First-principles data

| crystal | symmetry | theory | result |
|---|---|---|---|
| NaLiNi2I2O12 | P2 | r2SCAN+U+rVV10, without spin-orbit coupling, at 300 K | density-of-states mass of the electrons 5.55 mₑ; density-of-states mass of the holes 6.42 mₑ |
| Al₅CuSe₈ | F4̄3m | r2SCAN | density-of-states mass of the electrons 0.17 mₑ; density-of-states mass of the holes 6.50 mₑ; electrons' least distance to the next band, among the states near their edge 0.13 eV; electron mass in the lightest direction 0.19 mₑ; electron mass in the heaviest direction 0.19 mₑ; distance from the electrons' edge to the other spin's 0.00 eV |
| Bi₂Se₄Sn | R3̄m | r2SCAN | density-of-states mass of the electrons 0.18 mₑ; density-of-states mass of the holes 0.21 mₑ; mean hole mass in r2SCAN 0.21 mₑ; electrons' least distance to the next band, among the states near their edge 0.82 eV; electron mass in the lightest direction 0.15 mₑ; electron mass in the heaviest direction 0.38 mₑ |
| magnesium selenate | Cmcm | r2SCAN | density-of-states mass of the electrons 0.55 mₑ; density-of-states mass of the holes 3.27 mₑ; electrons' least distance to the next band, among the states near their edge 1.08 eV; electron mass in the lightest direction 0.41 mₑ; electron mass in the heaviest direction 0.68 mₑ; distance from the electrons' edge to the other spin's 0.00 eV |
| wurtzite zinc(II) oxide | - | r2SCAN, at 300 K | density-of-states mass of the electrons 0.20 mₑ; density-of-states mass of the holes 2.95 mₑ |
| Cu₆S₄₂Si₅TiY₁₈ | R3 | r2SCAN, without spin-orbit coupling, at 300 K | density-of-states mass of the electrons 7.24 mₑ; density-of-states mass of the holes 2.48 mₑ |
| Ho₂O₂Se | P3̄m1 | r2SCAN | density-of-states mass of the electrons 1.00 mₑ; density-of-states mass of the holes 1.97 mₑ; electrons' least distance to the next band, among the states near their edge 2.29 eV; electron mass in the lightest direction 0.58 mₑ; electron mass in the heaviest direction 0.78 mₑ; distance from the electrons' edge to the other spin's 0.00 eV |
| AlAsSZn | Pmn2₁ | r2SCAN+rVV10, without spin-orbit coupling, at 300 K | density-of-states mass of the electrons 0.56 mₑ; density-of-states mass of the holes 1.14 mₑ |